[hybrid DFT (HSE06)] RbCuZrSeS2 (Cmcm): theoretical band gap = 1.20 eV
[DFT (r2SCAN)] ZnKP (P6₃/mmc, hexagonal): theoretical band gap = 1.36 eV
[hybrid DFT (HSE06)] NiZnP₂S₆ (P2₁/c, monoclinic): theoretical band gap = 2.82 eV
[hybrid DFT (HSE06)] Sr2CoSb2 (I-42d): theoretical band gap = 1.28 eV
[evGW0] LiAl7As6S2 (Pmc21): theoretical band gap = 3.04 eV
[DFT (r2SCAN)] Zr₉Pb₄N₆ (R3̄m, rhombohedral): theoretical band gap = 0.00 eV
[hybrid DFT (HSE06)] Ge₅NbOF₁₅ (P1, triclinic): theoretical band gap = 4.66 eV
[hybrid DFT (HSE06)] Zn₂Cd₇S₈Cl₂ (P4̄m2, tetragonal): theoretical band gap = 2.49 eV
[r2SCAN+U] Ni₃₁Li₂O₃₂ (R3̄m, rhombohedral): theoretical band gap = 3.23 eV
[hybrid DFT (HSE06)] VTa₄Ca₄CsO₁₆ (P2₁/c, monoclinic): theoretical band gap = 1.39 eV
[hybrid DFT (HSE06)] Ga5IrSi3O15 (P21/m): theoretical band gap = 3.19 eV
[r2SCAN+rVV10] GdSc23PTe12S23 (Pm): theoretical band gap = 0.13 eV
[DD-RSH-CAM with spin-orbit coupling] Zn₄CdTe₄S (Imm2, orthorhombic): theoretical band gap = 2.21 eV
[hybrid DFT (HSE06)] SnZrO₃ (R3̄, rhombohedral): theoretical band gap = 3.17 eV
[r2SCAN+rVV10] Ga₃InTe₄ (Pm, monoclinic): theoretical band gap = 1.24 eV
[HSEsol] anti-Ruddlesden–Popper Ba₄As₂O: theoretical band gap = 1.14 eV